DFT results

the reaction Al(CH3)ClI* → Al(CH3)Cl* + I* on Al/Cu-terminated θ-CuAl2(101) by rev-vdW-DF2 → d$_{TS}$(Al-I), breaking bond 3.85 Å, magnitude of the TS imaginary frequency with the slab atoms held fixed 22 cm⁻¹, net atomic Bader charges summed over the adsorbate in the transition state -0.27 e, ΔZPE‡ (forward) -0.01 eV